GFN1-xTB (tight binding) predicts that rhombohedral WMoS2Se2 in No. 160 has a cell volume per atom of 18.2 Å³/atom.